Task: estimate the DFT (r2SCAN) result for Sb$_2$O$_5$ (antimony(V) oxide) [No. 15].
Answer: share of the lattice thermal conductivity that is tunnelling between modes at 300 K by the Boltzmann equation in r2SCAN 2 %, ratio of the lattice thermal conductivity in r2SCAN at 300 K in the best direction to that in the worst 1.4, lattice thermal conductivity in r2SCAN at 300 K in the worst direction 13.92 W/(m K), mean width of the phonons, as a share of their frequency, in r2SCAN at 300 K 1.1 %, lattice thermal conductivity in its best direction at 300 K by the Boltzmann equation in r2SCAN 19.62 W/(m K) and free path beyond which half of the heat is carried at 300 K by the Boltzmann equation in r2SCAN 75.7 nm

Task: estimate the Boltzmann equation in r2SCAN result for Li$_3$PO$_4$ (lithium phosphate) [No. 62].
Answer: share of the lattice thermal conductivity that is tunnelling between modes at 300 K by the Boltzmann equation in r2SCAN 5 %, mean lattice thermal conductivity in r2SCAN at 300 K 12.52 W/(m K), ratio of the best direction's lattice thermal conductivity to the worst's at 300 K by the Boltzmann equation in r2SCAN 1.28, lattice thermal conductivity in its worst direction at 300 K by the Boltzmann equation in r2SCAN 10.60 W/(m K) and mean width of the phonons, as a share of their frequency, at 300 K by the Boltzmann equation in r2SCAN 1.6 %

Q: What does Boltzmann equation in r2SCAN give for ThPtSn [F-43m]?
A: The share of the lattice thermal conductivity that is tunnelling between modes at 300 K by the Boltzmann equation in r2SCAN is 2 %, the mean lattice thermal conductivity in r2SCAN at 300 K is 4.09 W/(m K), the ratio of the best direction's lattice thermal conductivity to the worst's at 300 K by the Boltzmann equation in r2SCAN is 1.00, the lattice thermal conductivity in its worst direction at 300 K by the Boltzmann equation in r2SCAN is 4.09 W/(m K) and the mean width of the phonons, as a share of their frequency, at 300 K by the Boltzmann equation in r2SCAN is 1.2 %.

Q: What does DFT (r2SCAN) give for Li3VO4 [Pmn21]?
A: The share of the lattice thermal conductivity that is tunnelling between modes at 300 K by the Boltzmann equation in r2SCAN is 2 %, the ratio of the best direction's lattice thermal conductivity to the worst's at 300 K by the Boltzmann equation in r2SCAN is 1.52, the lattice thermal conductivity in its worst direction at 300 K by the Boltzmann equation in r2SCAN is 12.70 W/(m K), the mean width of the phonons, as a share of their frequency, at 300 K by the Boltzmann equation in r2SCAN is 1.2 %, the lattice thermal conductivity in its best direction at 300 K by the Boltzmann equation in r2SCAN is 19.37 W/(m K) and the free path beyond which half of the heat is carried at 300 K by the Boltzmann equation in r2SCAN is 46.3 nm.